First-principles data

ordered BaSi₀.₅Ge₁.₅ (space group C222₁, no. 20) / GGA-PBEsol / mean distance from Si to its 3 nearest neighbours: 2.500 Å